Simulation summary

Ta2Nb4AsP5 (Cm), +2% uniaxial strain parallel to [010]
functional: PET-MAD-S 1.6 (machine-learned potential)
strain energy Es: 4.284 meV/atom
uniaxial stress (+ tensile, − compressive): 4.273 GPa

Ga2AlAs3 (P3m1), (0001) plane strained biaxially by +2.4%, remaining dimensions unchanged
functional: PBE
strain energy Es: 12.10 meV/atom
average in-plane normal stress (+ tensile, − compressive): 3.373 GPa

marcasite-type RuSb2 (Pnnm), (001) biaxial strain, ε = +1%
functional: rev-vdW-DF2
strain energy Es: 3.935 meV/atom
average in-plane normal stress (+ tensile, − compressive): 2.773 GPa

vacancy-ordered double perovskite K2SnBr6 (Fm-3m), (001) biaxial strain, ε = +1.6%
functional: SevenNet-0 (machine-learned potential)
strain energy Es: 0.623 meV/atom
average in-plane normal stress (+ tensile, − compressive): 0.168 GPa

LaFe4P12 (Im-3), -2.4% strain along the [111] axis, no transverse cell relaxation
functional: PET-OMAD-S (machine-learned potential)
strain energy Es: 7.814 meV/atom
uniaxial stress (+ tensile, − compressive): -7.789 GPa

Sr2ZrTiO6 (I4/m), -1% uniaxial strain parallel to [001]
functional: rigid-ion Morse (force field)
strain energy Es: 0.922 meV/atom
uniaxial stress (+ tensile, − compressive): -2.292 GPa

ordered In0.4Ga0.6As (Imm2), (001) plane strained biaxially by -2.4%, remaining dimensions unchanged
functional: r²SCAN
strain energy Es: 14.05 meV/atom
average in-plane normal stress (+ tensile, − compressive): -3.926 GPa

ordered Sc0.5Al0.5N (P3m1), +1.5% uniaxial strain parallel to [0001]
functional: SevenNet-l3i5+D3(BJ) (machine-learned potential)
strain energy Es: 1.085 meV/atom
uniaxial stress (+ tensile, − compressive): 1.970 GPa